Calculated properties

At the DFT (PBEsol) level, the band of the antisymmetric deformation of CH3 bonded to Si (4 modes per cell) at the reacting site before the step O-H* + O-SiMe2(NMe2)* → (O)2SiMe2* + HNMe2 (earlier: SiMe2(NMe2)2 binds at O-H and loses NMe2 as HNMe2) on amorphous SiO2 surface with 4.1 OH groups per nm² (1.5 nm² supercell) (remark: not checked against measurements; one small patch, and a learned potential made the glass) shows an I_IR per cell (E ⊥ surface) of 11 km/mol.

According to r2SCAN+rVV10, the band of the umbrella of SiH3 bonded to Ge (mixed with the umbrella of SiH3 bonded to Si; one mode per cell) at the reacting site after the step Si2H6(g) → SiH3* + SiH3* (at the two atoms of one dimer (bare Si and bare Ge)) on Si(001)-(2×1):H surface (termination intact outside the sites involved) (2.4 nm² supercell) (remark: not checked against measurements; this method's intensities are noisy on Si and Ge, and weak ones by twofold or more; the product may have lower forms) has an I_IR per cell (E ⊥ surface) of 25 km/mol.

At the r2SCAN+rVV10 level, the band of the symmetric N-H stretch of weakly hydrogen-bonded NH2 bonded to Hf and Si (one mode per cell) at the reacting site after the step N-HfCl3* + NH3 → N-HfCl2(NH2)* + HCl (earlier: HfCl4 binds at N-H and loses Cl as HCl) on β-Si3N4(0001) (NH2: 6.0 nm⁻², NH: 6.0 nm⁻²) (1.5 nm² supercell) (remark: not checked against measurements; the product may have lower forms) shows an I_IR per cell (E ⊥ surface) of 0.9 km/mol.